Simulation summary

Al [Fm-3m], freestanding 1.15 nm (111) film, 5 atomic layers, with 7.3 F atoms/nm² adsorbed in an ordered layer on the top face
functional: PBEsol on rescaled r2SCAN geometries
Fermi-level DOS normalized per conductor atom: 0.444 states/(eV atom)

gas-phase dissociative electron attachment e⁻ + In(EtCp)Me → InMe⁻ + EtCp
functional: r2SCAN-D4//ωB97X-D3(BJ)
remark: not checked against measurements
0 K thermochemical threshold energy: 0.90 eV

aqueous-phase reaction between SiF(GeH3)3 and H2O2 forming SiF(GeH3)2(OGeH3) and H2O, undissociated molecules at 1 mol/L in pure water, no explicit solvent
functional: DLPNO-CCSD(T)/CBS//B3LYP-D4 plus ωB97M-V/SMD solvation
remark: checked against only a few measurements
reaction Gibbs energy ΔrG at 25 °C: -454.6 kJ mol⁻¹

Si-terminated NiSi2(111) with one Si atom in the surface plane replaced by S
functional: rev-vdW-DF2
perpendicular height of sulfur measured from the outermost atoms of the clean surface: 0.12 Å
distance of S from the ideal lattice position: 0.12 Å
S–Ni NN distance: 2.35 Å
S–Si NN distance: 2.77 Å
Bader net atomic charge Q(S): -0.55 e
maximum host-atom displacement Δr_max: 0.06 Å